Computed values

V2W (space group P-3m1) by DFT-r2SCAN → average volume per atom 14.1 Å3/atom
Cs11La13N2Se3S20 (space group P1) by DFT-r2SCAN → average volume per atom 31.7 Å3/atom
Ca2Te4Zr (space group Pbam, orthorhombic) by r2SCAN+rVV10 → average volume per atom 32.2 Å3/atom
Rb4NaVWO4F8 (space group Cm) by r2SCAN+rVV10 → average volume per atom 15.3 Å3/atom
CaGe3Y (space group Pmmn, orthorhombic) by DFT-r2SCAN → average volume per atom 22.6 Å3/atom
stannite-type CdCu2SiTe4 by DFT-r2SCAN → average volume per atom 28.0 Å3/atom
As8Ni4Zr7 (space group Pm, monoclinic) by r2SCAN-L → average volume per atom 18.3 Å3/atom
W7Sb4S14 (space group P-3) by r2SCAN+rVV10 → average volume per atom 21.8 Å3/atom